crystal & case & theory & remark & result \\
\hline
amorphous SiO$_2$ with 4.1 OH/nm² & band of the bend of OH bonded to Si (mixed with the Si-O stretch of OH bonded to Si; motion of the slab's own bonds; the higher in wavenumber of 2 such; one mode per cell) at the reacting site before the step O-H* + SiHCl3 → O-SiHCl2* + HCl, 1.5 nm² cell & GGA-PBEsol & not checked against measurements; one small patch, and a learned potential made the glass; less sure, as it couples to atoms that were held; rough, from few k-points & infrared intensity (per cell, summed over both in-plane directions) 280 km/mol \\
H/Si(001)-(2×1) (fully covered apart from the reacting sites) & band of the Si-Cl stretch of Cl bonded to Si (2 modes per cell) at the reacting site after the step SiH2Cl2(g) → SiH2Cl* + Cl* (at the two atoms of one dimer (bare Si and bare Ge)), 2.4 nm² cell & rev-vdW-DF2 & not checked against measurements; the product may have lower forms & infrared intensity (per cell, field normal to the surface) 54 km/mol \\
NH$_2$/NH-terminated β-Si$_3$N$_4$(0001) (6.0 NH$_2$ nm⁻², 6.0 NH nm⁻²) & band of the rock of CH3 bonded to N (the 4th highest in wavenumber of 4 such; one mode per cell) at the reacting site after the step N-H* + SiMe2(NMe2)2 → N-SiMe2(NMe2)* + HNMe2, 1.5 nm² cell & rev-vdW-DF2 & not checked against measurements; the product may have lower forms & infrared intensity (per cell, field normal to the surface) 0.2 km/mol \\